First-principles data

| Crystal | Space group | System | Theory | Remark | Result |
|---|---|---|---|---|---|
| nickel(IV) oxide (NiO2) | - | Cl on the O site (ClO) in a sheet, 1 in 24 | AM05 | doubtful | work function 6.58 eV |
| brownmillerite C2A | - | W on the Al site (WAl) (4-fold site), 1 in 8 | MVS | - | net spin moment of the cell 0.996 μB; largest spin moment on one atom 0.683 μB |
| Co3Mn2Si | Cmmm, #65 | - | vdW-DF2 | - | density of states within about 0.4 eV of the Fermi level 0.545 states/eV per atom; spin polarisation near the Fermi level 73.20 %; largest spin moment on one atom 3.063 μB |
| (11-20)-oriented BaKSb surface | P63/mmc, #194 | 8.9 Å film | HSE06 | - | calculated band gap 0.61 eV |
| BaCu3O4 | Cmmm | Si substituting for Cu (site 1 of 2), 1 in 12 | r²SCAN+rVV10 | doubtful: the moment doesn't fit the electron count, so bands are partly filled on this k-mesh | net spin moment of the cell 3.393 μB; largest spin moment on one atom 0.523 μB |
| Pd4Cu5 | Immm | - | rev-vdW-DF2 | - | density of states within about 0.4 eV of the Fermi level 0.595 states/eV per atom |
| GaAlSr2Ba4O2 | I4/mmm, #139 | - | PBEsol | - | energy of formation -1.18 eV/atom |
| PtPdTe3S | - | Ni substituting for Pt in a sheet, 1 in 4 | HSE12s | doubtful | work function 4.48 eV |
| rhombohedral KNbO3 | R3m | Y substituting for Nb, 1 in 7 | PBEsol+U | - | net spin moment of the cell 1.999 μB; largest spin moment on one atom 0.179 μB |
| (311)-oriented Ag3Pt surface | Pm-3m, #221 | 4.8 Å film | HSE03 | - | calculated band gap 0.00 eV |
| SrPtGa | P-6m2 | - | PET-OMAD-S (machine-learned potential) | - | elastic constant C44 22.09 GPa; Poisson's ratio (Hill average) 0.360; longitudinal speed of sound in a polycrystal 3.330 km/s; transverse speed of sound in a polycrystal 1.558 km/s; elastic Debye temperature 182.0 K |
| AlCu4Sc | F-43m, #216 | Si on the Al site (SiAl), 1 in 4 | r2SCAN | - | lattice constant a 6.877 Å; mean distance from the doped site to its 16 nearest neighbours 2.888 Å; change in volume per atom -0.660 % |
| (11-20)-oriented SnInBr3 surface | R3c, #161 | 11.9 Å film | HSE06 | doubtful: the cells may differ in a second way, such as a distortion that only some of them made, so their differences needn't come from the stated change | calculated smallest direct gap 2.971 eV |
| (110)-oriented rock-salt neptunium monoselenide surface | - | 6.0 Å film | LDA | doubtful: it includes the strain energy of another functional's geometry | surface energy 1.48 J/m2 |
| Cd3STe2 | P3m1 | - | r2SCAN | - | volume 31.8 Å³/atom |
| Sn2Ge5 | Cm, #8 | B on the Ge site (BGe) (site 3 of 10), 1 in 30 | r2SCAN | - | substitution energy 0.79 eV |